{"compound": "karrooite (magnesium dititanate)", "method": "G₀W₀@r²SCAN, before the exciton", "calculated G0W0 band gap without excitonic effects [eV]": 4.92}
{"compound": "mullite-type Ga₄Bi₂O₉", "method": "G₀W₀@r²SCAN, before the exciton", "calculated G0W0 band gap without excitonic effects [eV]": 4.94}
{"compound": "BaSn₃O₄ (barium tin oxide)", "space_group": "No. 190", "method": "G₀W₀@r²SCAN, before the exciton", "calculated G0W0 band gap without excitonic effects [eV]": 3.05}
{"compound": "MgTiN₂ (magnesium titanium nitride)", "space_group": "No. 166", "method": "G₀W₀@r²SCAN, before the exciton", "calculated G0W0 band gap without excitonic effects [eV]": 1.33}